- the gas-phase dissociative electron attachment e⁻ + GeOBr → GeO + Br⁻: r²SCAN-D4//ωB97X-D3(BJ) (remark: not checked against measurements) thermochemical threshold energy at 0 K -2.10 eV
- the gas-phase dissociative ionization e⁻ + HNsBu2 → CH3CH2CH(CH3)NH⁺ (rearranged) + CH3CHCH2CH3 + 2 e⁻, parent molecule: di-sec-butylamine: PBE0-D3(BJ)//ωB97X-D3(BJ) thermochemical threshold energy at 0 K 7.97 eV
- gas-phase DEA reaction Si(SiH3)F2 + e⁻ → Si(SiH3)F⁻ + F: CCSD(T)//ωB97X-D3(BJ) (remark: not checked against measurements) thermochemical threshold energy at 0 K 4.10 eV
- reaction SnH2(NH2)2(g) + e⁻ → SnH2(NH2)⁺(g) + NH2(g) + 2e⁻: r²SCAN-D4//ωB97X-D3(BJ) (remark: not checked against measurements) thermochemical threshold energy at 0 K 9.91 eV
- the gas-phase ion-pair formation e⁻ + CF3CH2 → CF3⁺ + CH2⁻ + e⁻, parent molecule: 2,2,2-trifluoroethyl radical: r²SCAN-D4//ωB97X-D3(BJ) (remark: not checked against measurements) thermochemical threshold energy at 0 K 12.95 eV
- gas-phase dissociative ionization e⁻ + AlBr3(NCMe) → AlBr2(NCMe)⁺ + Br + 2 e⁻, NCMe: acetonitrile: CCSD(T)//ωB97X-D3(BJ) (remark: not checked against measurements) thermochemical threshold energy at 0 K 10.19 eV
- gas-phase DEA reaction GeCl3I + e⁻ → GeCl3⁻ + I: ωB97M-V//ωB97X-D3(BJ) (remark: not checked against measurements) thermochemical threshold energy at 0 K -1.45 eV
- gas-phase dissociative ionization e⁻ + SiMe2(OMe) → SiMe(OMe) + CH3⁺ + 2 e⁻: B2GP-PLYP-D3(BJ)//ωB97X-D3(BJ) (remark: not checked against measurements) thermochemical threshold energy at 0 K 11.95 eV
- gas-phase dissociative electron attachment e⁻ + HfF(NMe2)2 → HfF(NMe2)⁻ + NMe2: PBE0-D3(BJ)//ωB97X-D3(BJ) (remark: not checked against measurements) thermochemical threshold energy at 0 K 3.42 eV
- the gas-phase dissociative electron attachment e⁻ + InCl2(OSiH3) → InCl2 + SiH3O⁻: PBE0-D3(BJ)//ωB97X-D3(BJ) (remark: not checked against measurements) thermochemical threshold energy at 0 K 0.40 eV
- gas-phase dissociative electron attachment e⁻ + MoO2Cl2(NHMe2) → MoOCl2(NHMe2)⁻ + O: B2GP-PLYP-D3(BJ)//ωB97X-D3(BJ) (remark: not checked against measurements) thermochemical threshold energy at 0 K 5.03 eV
- dissociative electron attachment to gas-phase LiI yielding I⁻ and Li: r²SCAN-D4//ωB97X-D3(BJ) (remark: not checked against measurements) thermochemical threshold energy at 0 K 0.47 eV
- gas-phase dissociative electron attachment e⁻ + Ir(C5Me5)(CO)2 → Ir(CO)2 + C5Me5⁻: B2GP-PLYP-D3(BJ)//ωB97X-D3(BJ) (remark: not checked against measurements) thermochemical threshold energy at 0 K 3.26 eV
- gas-phase dissociative ionization e⁻ + Li(MeCp) → Li + MeCp⁺ + 2 e⁻: PBE0-D3(BJ)//ωB97X-D3(BJ) (remark: not checked against measurements; a ground state's spin is unsure) thermochemical threshold energy at 0 K 11.25 eV
- the gas-phase dissociative electron attachment e⁻ + Rh(acac)(C2H4)2 → Rh(C2H4)2⁻ + acac, acac: acetylacetonato: PBE0-D3(BJ)//ωB97X-D3(BJ) (remark: not checked against measurements) thermochemical threshold energy at 0 K 2.63 eV
- gas-phase DEA reaction IrF2Cl + e⁻ → IrF2⁻ + Cl: ωB97M-V//ωB97X-D3(BJ) (remark: not checked against measurements) thermochemical threshold energy at 0 K -0.10 eV
- gas-phase reaction e + AlH2(OH) → OH⁺ + AlH2 + 2e: B2GP-PLYP-D3(BJ)//ωB97X-D3(BJ) (remark: not checked against measurements) thermochemical threshold energy at 0 K 18.46 eV
- the gas-phase dissociative electron attachment e⁻ + AlH(SiMe3) → Al(SiMe3)⁻ + H: r²SCAN-D4//ωB97X-D3(BJ) (remark: not checked against measurements) thermochemical threshold energy at 0 K 1.77 eV
- dissociative (e,2e) reaction of gas-phase RhCl(CO)3 leading to neutral Rh(CO)3 and the Cl⁺ ion: B2GP-PLYP-D3(BJ)//ωB97X-D3(BJ) (remark: not checked against measurements) thermochemical threshold energy at 0 K 16.48 eV
- the gas-phase dissociative electron attachment e⁻ + SnH(NH2) → Sn(NH2) + H⁻: ωB97M-V//ωB97X-D3(BJ) (remark: not checked against measurements) thermochemical threshold energy at 0 K 1.94 eV
- ion-pair dissociation of gaseous Ru(N2) into Ru⁻ and N2⁺ by electron impact: ωB97M-V//ωB97X-D3(BJ) (remark: not checked against measurements; unsure, as CCSD(T) disagrees; an atom's spin-orbit lowering may be too small) thermochemical threshold energy at 0 K 15.59 eV
- gas-phase DEA reaction CH2I + e⁻ → CH2⁻ + I: PBE0-D3(BJ)//ωB97X-D3(BJ) (remark: not checked against measurements) thermochemical threshold energy at 0 K 2.31 eV
- gas-phase dissociative ionization e⁻ + TiMe2 → TiMe + CH3⁺ + 2 e⁻: PBE0-D3(BJ)//ωB97X-D3(BJ) (remark: not checked against measurements) thermochemical threshold energy at 0 K 12.59 eV
- gas-phase dissociative ionization e⁻ + AlMe3(NHMe2) → AlMe3⁺ + HNMe2 + 2 e⁻: ωB97M-V//ωB97X-D3(BJ) (remark: not checked against measurements) thermochemical threshold energy at 0 K 10.06 eV
- gas-phase dissociative ionization e⁻ + BHEt2 → BEt2⁺ + H + 2 e⁻: B2GP-PLYP-D3(BJ)//ωB97X-D3(BJ) (remark: not checked against measurements) thermochemical threshold energy at 0 K 10.17 eV
- gas-phase dissociative ionization e⁻ + SiCpMe3 → SiMe3⁺ + Cp + 2 e⁻: PBE0-D3(BJ)//ωB97X-D3(BJ) (remark: not checked against measurements) thermochemical threshold energy at 0 K 9.33 eV
- the gas-phase dissociative electron attachment e⁻ + C2F5 → CF3 + CF2⁻, parent molecule: pentafluoroethyl radical: CCSD(T)//ωB97X-D3(BJ) (remark: not checked against measurements) thermochemical threshold energy at 0 K 2.23 eV
- dissociative (e,2e) reaction of gas-phase WCl(OH) leading to neutral W(OH) and the Cl⁺ ion: PBE0-D3(BJ)//ωB97X-D3(BJ) (remark: not checked against measurements; a ground state's spin is unsure) thermochemical threshold energy at 0 K 17.81 eV
- fragmentation of an isolated Cr(PF3)2 molecule into Cr(PF3)⁻ and PF3 upon electron attachment: r²SCAN-D4//ωB97X-D3(BJ) (remark: not checked against measurements) thermochemical threshold energy at 0 K -0.17 eV
- gas-phase dissociative electron attachment e⁻ + V(OiPr)2 → V(OiPr) + OiPr⁻: PBE0-D3(BJ)//ωB97X-D3(BJ) (remark: not checked against measurements) thermochemical threshold energy at 0 K 3.06 eV
- ZnH + I⁻ channel of DEA to gaseous ZnHI: B2GP-PLYP-D3(BJ)//ωB97X-D3(BJ) (remark: not checked against measurements) thermochemical threshold energy at 0 K 0.48 eV
- the gas-phase ion-pair formation e⁻ + VCl → V⁺ + Cl⁻ + e⁻: B2GP-PLYP-D3(BJ)//ωB97X-D3(BJ) (remark: not checked against measurements) thermochemical threshold energy at 0 K 7.35 eV